Calculated properties

Crystal  Symmetry  Case  Method  Remark  Result
orthorhombic Hf3ZrO8  Amm2  -  DFT-PBE  -  calculated VBM–CBM gap 4.40 eV
GeSi9  Cm  -2% uniaxial strain along [010]  DFT-PBEsol  -  longest center-to-vertex distance in the Ge coordination polyhedron 2.396 angstrom; average transverse strain 0.428 %
tetragonal Ga2AlNAs2  I-4m2  -  DFT-r2SCAN  -  directionally averaged hole effective mass (harmonic mean) 0.155 m0
FePtSb  P-62m  -  AM05  -  DOS within ~0.2 eV of EF 1.321 states/eV per atom; spin polarisation in the vicinity of the Fermi level -63.25 %; maximum local spin moment 2.646 μ_B
InAl2BP4  P3m1  +0.75% uniaxial strain along [0001]  GFN1-xTB (tight binding)  -  E_strain 0.520 meV per atom; longitudinal stress in uniaxial tension (+) or compression (−) 1.107 GPa
ZrSn2S3Se3  -  sheet, on the lattice of TiSn2S3Se3  DFT (LDA)  doubtful  valence band maximum below the vacuum level 6.25 eV
Ir2Ni2SiGe  P3m1  -  WC  -  DOS within ~0.2 eV of EF 0.639 states/eV per atom
hexagonal In2GaAlO6  P-6m2  -  DFT-PBE  -  elastic stiffness constant C33 274.5 GPa; elastic stiffness constant C44 97.10 GPa; ν_VRH 0.303; polycrystalline longitudinal elastic wave velocity vl 6.833 km s⁻¹; polycrystalline transverse sound velocity 3.635 km s⁻¹; elastic Debye temperature θD 533.6 K
orthorhombic FeNiB  Ima2  -  DFT-PBEsol  -  net magnetic moment μ 0.68 μB per atom
tetragonal LaSnPt2  P4/mmm  -  DFT-PBE  -  average volume per atom 21.9 Å3/atom
AgInBi  Imm2  -1% uniaxial strain along [010]  DFT-PBEsol  -  average volume per atom 23.9 Å3/atom
Mg2OsH6  Fm-3m  -  optB88-vdW  without LO-TO splitting  highest phonon wavenumber at q = 0 (without LO–TO splitting) 2090 cm^-1